First-principles data

With r²SCAN, we obtain for La₂NiAlI (space group No. 194) (non-spin-polarized) a crystal density of 5.71 g cm⁻³ and a cohesion energy of 4.37 eV atom⁻¹.
Calculations on Li₂CuBr₄ (space group No. 12) with r²SCAN yield a calculated minimum direct energy gap of 0.97 eV.
Calculations on MgThO3 (space group Pnma) (no spin) with r2SCAN+U yield a bulk modulus B_0 of 150 GPa.
Calculations on BaLu₂HfO₆ (space group No. 146) with HSE06 yield a cell volume per atom of 14.4 Å3/atom.
Calculations on NaV₂HSe₂ (space group No. 123) with r2SCAN+rVV10 yield a cell volume per atom of 17.5 Å3/atom.
Calculations on CsAsBr₆ (space group No. 148) with r²SCAN yield a cell volume per atom of 34.0 Å3/atom.
Calculations on orthorhombic chromium monoboride with r²SCAN yield a site magnetic moment (max.) of 0.73 Bohr magnetons, a saturation magnetization of 0.00 T, an unsigned degree of spin polarisation at E_F of 0.0 % and a magnetic energy difference ΔE = E_other − E_FM (lowest-energy other order) of -7.7 meV per magnetic atom.
Calculations on Mg₂ZnN₂ (space group No. 139) with AFQMC on cohesion (against r2SCAN) yield an AFQMC correction to E_coh of -0.10 eV atom⁻¹.
Calculations on Eu(OH)₂Br (space group No. 11) with GGA-PBEsol yield a ΔE(f → empty bands) in the Hubbard-I limit of 8.7 eV.
Calculations on ScCo₃B₂ (space group No. 191) with r²SCAN yield a site magnetic moment (max.) of 0.55 Bohr magnetons, a saturation magnetization of 0.00 T and an unsigned degree of spin polarisation at E_F of 0.0 %.
Calculations on Hf2PdCu (space group Amm2) with GGA-PBE yield a net spin moment of 0.00 μ_B/atom.
With GGA-PBEsol, we obtain for Na2Co3Ni9Ge4As3 (space group P-6) a formation energy from the elements of -0.30 eV atom⁻¹.